DFT results

Compound, Space group, System, Functional, Remark, Result
Mo(110) slab with a p(2×1) array of O adatoms in threefold-coordinated hollows (½ monolayer), -, "N atom (in C6H16NSi; bonded to 2 C and Si) of reacted SiH3(NiPr2) (split into C6H16NSi (on O) and H (on Mo)), coverage 0.89 × 10¹⁴ cm⁻²", PBEsol ΔSCF on r2SCAN+rVV10 geometries, "its lab check passed, but had no case like this; other products may be lower; the hole is probably overscreened in this small cell", "core-level N 1s binding energy (from the Fermi level, calibrated to one measured line) 398.47 eV"
H-terminated Si0.5Ge0.5(100)-(2×1) (one H per dimer atom), -, "surface Si atom (bonded to H, Si and Ge, and to Cl of the adsorbate; level with the adsorbate-free surface's top heavy atom) beside reacted GeCl4 (split into Cl3Ge (on Ge) and Cl (on Si)), coverage 0.82 × 10¹⁴ cm⁻²", PBEsol ΔSCF on r2SCAN+rVV10 geometries, "its lab check passed, but had no case like this; one random arrangement of the alloy; other products may be lower", "core-level Si 2p3/2 binding energy (from the vacuum level of the adsorbate-free surface, calibrated to one measured line) 104.97 eV; core-level Si 2p3/2 binding-energy shift (relative to the substrate's own line) 0.89 eV"
Ti, "P63/mmc, no. 194", "vacancy-mediated migration of Si, occupying the Ti lattice site, associated with a missing Ti atom", optB86b-vdW on r2SCAN geometries, not checked against measurements, migration barrier (within the (001) plane) 1.06 eV; upper bound on the migration barrier (in all three dimensions) 1.35 eV; top of the highest hop in which the guest moves (above the lowest guest-vacancy pair) 1.06 eV; solute-vacancy binding energy (positive if they attract) 0.07 eV
N on O's site in amorphous In-Ga-Zn oxide (In:Ga:Zn = 2:3:1), -, "at an O site originally bonded to Ga at 1.87 Å, In at 2.12 Å, In at 2.14 Å", HISS, "a learned potential made the glass; not checked against measurements, and a related check on crystals missed; one site in one model", transition level below conduction band (+1/-1) 1.13 eV; transition level above valence band (+1/-1) 2.51 eV
gas-phase ion-pair dissociation e⁻ + IrO2Cl → IrOCl⁺ + O⁻ + e⁻, -, -, ωB97M-V//ωB97X-D3(BJ), "not checked against measurements; unsure, as CCSD(T) disagrees", thermochemical threshold energy at 0 K 13.16 eV
gas-phase reaction InEt3 → InHEt2 + C2H4, -, -, PBE0-D3(BJ), -, magnitude of the transition state's imaginary frequency 845 cm-1; C-H distance in the transition state (breaking bond) 1.692 Å; In-C distance in the transition state (breaking bond) 2.403 Å; In-H distance in the transition state (forming bond) 1.880 Å
"benzotriazole adsorbed on W(110), with half a layer of O in threefold hollows (2×1)", -, 0.88 intact molecules per nm², vdW-DF2, not checked against measurements, adsorption energy (negative if bound) -1.37 eV
Ni2Al3, "P-3m1, no. 164", "random distribution of Al on the Ni sublattice, 15% of Ni sites, equivalent to 6.0 per 100 total lattice sites", LDA on PBEsol geometries, -, density of states at the Fermi level 0.23 states/(eV atom)
amorphous In2O3, -, "O atom (neighbours In at 2.10 Å (which has 5 O), In at 2.21 Å (6 O), In at 2.21 Å (6 O); 2.48 Å from the defect) at an O vacancy (charge +2; the missing O was bonded to 3 In; nearest metals In at 2.5 Å, In at 2.7 Å, In at 2.8 Å, In at 2.9 Å and In at 3.6 Å), 1 eV broadening, energy scale calibrated to ZnO's measured peak", r2SCAN with a full core hole, such values missed their lab check; a learned potential made the glass, onset of the O K-edge absorption (where the cross-section reaches 0.25 Mb) 530.61 eV; centroid of the O K-edge absorption (over 528 to 548 eV) 538.10 eV; peak energy of the O K-edge absorption (1st of 3 peaks) 533.1 eV; peak energy of the O K-edge absorption (2nd of 3 peaks) 538.3 eV; peak energy of the O K-edge absorption (3rd of 3 peaks) 543.1 eV
reaction Mo((CH3)3CN)(N(CH3)2)* → Mo(N(CH3)2)* + (CH3)3CN* on Mo/N-terminated β-Mo2N(001), -, -, rev-vdW-DF2, a much lower path may exist; an earlier saddle may be higher, Mo-C distance in the transition state (breaking bond) 2.99 Å; magnitude of the transition state's imaginary frequency (rigid slab) 72 cm-1; net Bader charge on the adsorbate in the transition state -0.81 e; zero-point correction to the forward barrier -0.07 eV
single-silanol-terminated (101) surface of α-cristobalite SiO2 with a hydroxyl density of 4.9 nm⁻², -, "etch step (*O)3SiF + HCOOH(g) → (*O)2SiF(OCHO) + *OH (HCOOH breaking the Si-O back bond), in-plane cell area of 1.63 nm²", r2SCAN+rVV10, -, length of the new Si-O bond in the product 1.67 Å; length of the new O-H bond in the product 0.97 Å
gaseous MoO2(NH2)2, -, name: diamidodioxomolybdenum, ωB97X-D3(BJ), -, zero-point energy 1.565 eV
reaction Ti(N(CH3)2)2Cl* + AlH(CH3)2Cl* → Ti(N(CH3)2)2(CH3)Cl* + AlH(CH3)Cl* on Al-terminated γ-TiAl(110), -, -, harmonic transition-state theory on optB88-vdW//rev-vdW-DF2, "the same calculation in rev-vdW-DF2 missed its lab check on barriers; a lower path, on which other bonds change too, may exist; the barrier may be far too high, as the path may not begin at the reactant's lowest pose", "log10 of the backward rate constant in s⁻¹ (300 °C, per site at unit coverages) 1.5"
adatom of H on free-standing monolayer WSe2 (2H) under 4% biaxial tension, -, -, r2SCAN+rVV10, depends on the cell's size; the same atoms are lower as another defect; not checked against measurements, binding energy of the free neutral atom to the sheet (positive if bound) 0.68 eV
dissociation of RuBr2(CO)3⁺ into RuBr2(CO)2⁺ and CO in the gas phase, -, -, ωB97M-V//ωB97X-D3(BJ), not checked against measurements; a ground state's spin is unsure, dissociation energy at 0 K 1.46 eV
"MeNH2 adsorbed on Si(100)-(2×1), with one OH and one H on each dimer, and every OH on the same side of the row", -, 0.85 intact molecules per nm², r2SCAN+rVV10, -, net Bader charge on the adsorbate 0.07 e; vacuum level shift on adsorption -0.12 eV